rSCAN run on Na2CdBr4 (Cmmm), -0.75% uniaxial strain along [001] finished: 50th-percentile optical transition energy = 8.794 eV, elastic strain energy = 0.221 meV atom⁻¹, uniaxial stress (tension positive) = -0.297 GPa
SOGGA run on Pt₄CuZn₃ (I4/mmm, no. 139) (remark: doubtful: it includes the strain energy of another functional's geometry) finished: enthalpy of formation = -0.46 eV atom⁻¹
EAM (force field) run on NiCuAl₂ (Imm2, no. 44), biaxially strained by +2% in the (001) plane (remark: doubtful: it relaxed to a cell whose proportions differ from the given one's by over 8%) finished: elastic strain energy = 3.394 meV atom⁻¹, avg. in-plane stress (+ = tension) = 1.883 GPa
rev-vdW-DF2 run on Sn3Si5C8 (P3m1), at 1.5 GPa finished: cell volume per atom = 13.0 Å³ per atom